DFT results

r2SCAN with HSE06 band edges predicts that interstitial ruthenium in triclinic Al2Ru3Si3 in No. 2 has a zero-phonon line for hole capture in charge state -1 of 0.35 eV, a Franck-Condon shift dFC for capture of a hole by a center of charge -1 of 0.11 eV, a PL peak position for radiative hole capture by the -1 charge state of 0.23 eV and an emission FWHM at 300 K for hole capture in charge state -1 of 0.18 eV.

DFT (r2SCAN) gives the (011) surface of orthorhombic Ni2MgCa2 in No. 71 (half a layer of Mg termination above CaNi) an outward displacement of the outermost Mg atoms relative to the slab centre of -0.02 angstrom.

DFT (r2SCAN) predicts that a pair made of antimony substituting for tin and a missing tin atom in rutile SnO2 in No. 136 (remark: Sb_Sn–v_Sn can rearrange into a lower defect; v_Sn(-4) may not be converged; v_Sn can rearrange into a lower defect) has a binding energy ((Sb(Sn)–v(Sn))[3-] formed from Sb(Sn)[+] + v(Sn)[4-], energy released on pairing) of 1.97 eV.

hybrid DFT (HSE06) gives the (11-20) surface of rhombohedral perovskite CsGeBr3 (Br termination above CsGeBr, from the bulk band edges) an ionisation energy of 5.13 eV.

PBE0 gives Al on Zr's site next to W on Hf's site in HfZrO4 in Pc (an ordered alloy) a (2+/+) charge transition level above the VBM of 1.12 eV, a (+/0) charge transition level above the VBM of 3.73 eV, a (0/-) charge transition level above the VBM of 4.14 eV, a (-/2-) charge transition level above the VBM of 5.07 eV and a (2-/3-) charge transition level above the VBM of 5.48 eV.

DFT (r2SCAN) gives the (10-2) surface of monoclinic MoTbO4F in No. 14 (O termination above F and 2 O, from the bulk band edges) (remark: 4f levels left out) an electron affinity χ of 3.92 eV.

hybrid DFT (HSE06) predicts that a pair made of fluorine substituting for oxygen and magnesium substituting for silicon in alpha-quartz SiO2 (remark: the host may rearrange around F_O–Mg_Si(+1)) has a total magnetic moment in charge state +1 of 0 μ_B.

r2SCAN+rVV10 predicts that monoclinic WTa2Te6 in No. 12 has an exfoliation energy normalised by in-plane area of 22.6 meV/Å², an exfoliation energy per atom of 86 meV/atom, an exfoliation energy relative to a lower-energy bulk stacking of 22.8 meV/Å², a monolayer density of states at the Fermi level of 0.29 per eV per atom and an energy overlap between the valence and conduction bands of a single layer of 0.13 eV.